VMoSi, slab cut parallel to the (101̄0) plane, ~12 Å thick, indexed on the ordered crystal's axes, outermost V replaced by Hf; HSE12; E_vac − EF 4.61 eV
CaPb₂Br₆ (#12), 2D sheet, 1 layer thick; GLLB-SC; computed direct band gap 5.494 eV
Ca3SiO5 (P63mc), F substituting for O (site 3 of 3), 1 in 20; hybrid DFT (HSE06); computed widest band gap in the vicinity of the Fermi level 2.648 eV; computed E_LUMO − E_HOMO 1.351 eV; M_tot per cell 1 Bohr magnetons; highest spin moment of any atom 0.063 Bohr magnetons
SrZn₂InGa (#44); MACE-MPA-0 (machine-learned potential); frequency of the lowest Γ-point optical mode (negative values denote imaginary frequencies) 61.87 1/cm